{"compound": "Pt2TiO6", "space_group": "P4_2/mnm", "method": "HSE", "calculated lowest direct bandgap [eV]": 2.32}
{"compound": "OsGaAl", "space_group": "Fdd2", "method": "r²SCAN", "shear modulus μ [GPa]": 120, "E-modulus [GPa]": 302}